Computed values

Compound & Space group & Case & Theory & Formation energy [eV] \\
\hline
FeB-type TiSi & - & C_i^0 defect, 32-site supercell, μ_Ti at the Ti-rich limit & DFT (PBE) & 1.66 \\
yttrium aluminum nitride (YAl2N3) & P-3m1 & Y_Al^0 defect, 24-atom cell, μi = μi(pure element) & MACE-MPA-0 (machine-learned potential) & 0.01 \\